First-principles data

GeO<sub>5</sub>Sc<sub>2</sub> in C2/c, monoclinic, (100) facet by DFT (r2SCAN) => ionisation energy 6.8 eV